DFT results

rev-vdW-DF2 gives BrI (F-43m) a volume of 49.6 Å³/atom.

HSE06 hybrid DFT predicts that BaTiAs2 (P6_3/mmc) has a calculated band gap of 0.00 eV.